First-principles data

Calculations on Y2AuCu (space group Fm-3m, #225) with hybrid DFT (HSE06) yield a calculated energy band gap of 0.00 eV.
With DFT (PBEsol), we obtain for CdSnAsP (space group Ama2, #40) (C2 ordered phase, 58% dissimilar pairs) a calculated energy band gap of 0.00 eV.
Calculations on TiZnCd2 (space group P4/mmm, #123) (lattice parameters set to TiZnIn2 values) with HSE03 yield a calculated energy band gap of 0.00 eV.
With WC, we obtain for Ti3Rh2Cu2Al (space group Pmm2) (+2.4% biaxial strain in the (001) plane) a calculated energy band gap of 0.00 eV.